Simulation summary

## cubic CdSe (F4̄3m, #216)
r2SCAN results
density: 5.52 g/cm^3
cohesive energy Ec: 2.57 eV per atom
expt.: density 5.74 g/cm³ (zincblende, 300 K); CdSe (P63mc): cohesive energy 484 kJ/mol (heats of formation)

## Al11 Cd1 Mg17 (Cm, #8)
r2SCAN results
density: 2.37 g/cm^3
energy relative to the most stable decomposition products: 4 meV per atom
cohesive energy Ec: 2.42 eV per atom
N(EF): 0.30 per eV per atom

## N1 Sc3 Sn1 (Pm3̄m, #221)
r2SCAN results
density: 5.06 g/cm^3
energy relative to the most stable decomposition products: -10 meV per atom
cohesive energy Ec: 5.30 eV per atom
N(EF): 0.57 per eV per atom

## In1 Nb1 O4 (C2/m, #12)
r2SCAN results
density: 5.26 g/cm^3
energy relative to the most stable decomposition products: 45 meV per atom
cohesive energy Ec: 5.83 eV per atom

## Al8 Cu1 O28 Si7 (P1, #1)
r2SCAN results
density: 3.27 g/cm^3
energy relative to the most stable decomposition products: 76 meV per atom
cohesive energy Ec: 6.20 eV per atom

## Ag2 Cu1 Fe1 O4 (P2/m, #10)
r²SCAN+U results
density: 6.85 g/cm^3
energy relative to the most stable decomposition products: 20 meV per atom

## Ga1 O2 Sb1 (P6₃/mmc, #194), no spin
r2SCAN results
density: 6.82 g/cm^3
cohesive energy Ec: 4.16 eV per atom
N(EF): 0.131 per eV per atom

## Bi3 Fe1 O7 (C222₁, #20)
r²SCAN+rVV10 results
density: 8.89 g/cm^3
energy relative to the most stable decomposition products: 55 meV per atom
cohesive energy Ec: 4.25 eV per atom

## IrB (P-6m2)
r2SCAN results
density: 15.67 g/cm^3
energy relative to the most stable decomposition products: 46 meV per atom
cohesive energy Ec: 6.87 eV per atom
N(EF): 0.41 per eV per atom

## Ba2 La2 Se5 (Cmcm, #63)
r²SCAN+rVV10 results
density: 5.21 g/cm^3
energy relative to the most stable decomposition products: 53 meV per atom
cohesive energy Ec: 5.27 eV per atom

## Zr15MnSi16 (C2)
r2SCAN results
density: 5.56 g/cm^3
energy relative to the most stable decomposition products: 33 meV per atom
cohesive energy Ec: 6.00 eV per atom
N(EF): 0.25 per eV per atom

## Cr5 W3 (Amm2, #38)
r2SCAN results
density: 12.14 g/cm^3
energy relative to the most stable decomposition products: 163 meV per atom
cohesive energy Ec: 5.00 eV per atom
N(EF): 0.21 per eV per atom

## Cu3 Pt4 (R3, #146)
r²SCAN+rVV10 results
density: 16.85 g/cm^3
energy relative to the most stable decomposition products: 38 meV per atom
cohesive energy Ec: 5.40 eV per atom
N(EF): 0.82 per eV per atom

## ScAuIn (F-43m)
r2SCAN results
density: 8.64 g/cm^3
energy relative to the most stable decomposition products: 64 meV per atom
cohesive energy Ec: 3.97 eV per atom
N(EF): 1.09 per eV per atom

## Si1 Te4 Tl2 Zn1 (I4̄2m, #121)
r2SCAN results
density: 6.70 g/cm^3
energy relative to the most stable decomposition products: 0 meV per atom
cohesive energy Ec: 2.78 eV per atom

## As2 Cd1 Sn2 (R3̄m, #166)
r²SCANh results
density: 6.76 g/cm^3
energy relative to the most stable decomposition products: 106 meV per atom

## TaNi2Se3 (P21/m)
r²SCAN+rVV10 results
density: 7.72 g/cm^3
energy relative to the most stable decomposition products: 14 meV per atom
cohesive energy Ec: 4.98 eV per atom
N(EF): 0.47 per eV per atom

## Cu1 Mg2 Zn1 (Fm3̄m, #225)
r2SCAN results
density: 4.56 g/cm^3
energy relative to the most stable decomposition products: 90 meV per atom
cohesive energy Ec: 2.26 eV per atom
N(EF): 0.27 per eV per atom

## Ba2 O3 Zn1 (C2/c, #15)
r2SCAN results
density: 6.17 g/cm^3
energy relative to the most stable decomposition products: -28 meV per atom
cohesive energy Ec: 4.80 eV per atom

## La15 Ni8 O32 (Cm, #8)
r²SCAN+U results
density: 6.84 g/cm^3
energy relative to the most stable decomposition products: 24 meV per atom
N(EF): 0.08 per eV per atom

## O13 Te5 Yb2 (P1̄, #2)
r²SCAN+D4 results
density: 6.64 g/cm^3
energy relative to the most stable decomposition products: -3 meV per atom

## Ge1 O4 Pb1 Sr1 (P2₁2₁2₁, #19)
r²SCAN+rVV10 results
density: 6.65 g/cm^3
energy relative to the most stable decomposition products: -27 meV per atom
cohesive energy Ec: 5.12 eV per atom

## BaV4O9 (P2/c)
r²SCAN+U results
density: 4.79 g/cm^3
energy relative to the most stable decomposition products: 7 meV per atom

## Cd1 Pt5 (Cmmm, #65)
r²SCAN+rVV10 results
density: 19.32 g/cm^3
energy relative to the most stable decomposition products: 6 meV per atom
cohesive energy Ec: 5.50 eV per atom
N(EF): 0.89 per eV per atom

## Rb2Se2S (Cmc21)
r²SCAN+rVV10 results
density: 3.69 g/cm^3
energy relative to the most stable decomposition products: 32 meV per atom
cohesive energy Ec: 2.97 eV per atom

## Al1 As1 Ga2 Te3 (Cm, #8)
r2SCAN results
density: 5.11 g/cm^3
energy relative to the most stable decomposition products: 30 meV per atom
cohesive energy Ec: 3.15 eV per atom

## Se12 Te17 (P1, #1)
r²SCAN+rVV10 results
density: 5.14 g/cm^3
energy relative to the most stable decomposition products: 124 meV per atom
cohesive energy Ec: 2.48 eV per atom

## Al9 Ni2 Sr1 (P6/mmm, #191)
r2SCAN results
density: 3.55 g/cm^3
energy relative to the most stable decomposition products: -4 meV per atom
cohesive energy Ec: 4.01 eV per atom
N(EF): 0.30 per eV per atom

## Ag2 Cs3 F6 (C2/c, #15)
r²SCAN+rVV10 results
density: 5.38 g/cm^3
energy relative to the most stable decomposition products: 28 meV per atom
cohesive energy Ec: 3.51 eV per atom

## Na3 O7 Si2 Y1 (P6₃, #173)
r2SCAN results
density: 3.08 g/cm^3
energy relative to the most stable decomposition products: 12 meV per atom
cohesive energy Ec: 5.71 eV per atom

## C1 N3 Ti4 (R3̄m, #166)
r2SCAN results
density: 5.29 g/cm^3
energy relative to the most stable decomposition products: 11 meV per atom
cohesive energy Ec: 6.81 eV per atom
N(EF): 0.35 per eV per atom

## beta-Al2TiO5 (Cmcm)
r2SCAN results
density: 3.72 g/cm^3
energy relative to the most stable decomposition products: 23 meV per atom
cohesive energy Ec: 6.55 eV per atom
expt.: density 3.67 g/cm³ (orthorhombic, 298 K)